Calculated properties

Within LDA, V₂CoS₆ in C2/m (on the lattice of MnV2S6) is found to have a magnetic moment of 0.0 μB/atom.

Ni₂Co₂RhNb in Imm2 was studied in LDA, where its magnetic moment equals 0.3 μB/atom.

Ba2Co2OSe2F2 in I4/mmm was studied in PBEsol, where its magnetic moment equals 0.6 μB/atom.

Within optB88-vdW, Cr2MoRh9 in P-3m1 is found to have a magnetic moment of 0.3 μB/atom.